Calculated properties

## hexagonal lanthana
PBE results
remark: doubtful
hole effective mass (harmonic mean over directions): 1.889 m_e

## SnSi3CGe3 [Pm]
GFN1-xTB (tight binding) results
mean atomic volume: 20.2 Å³/atom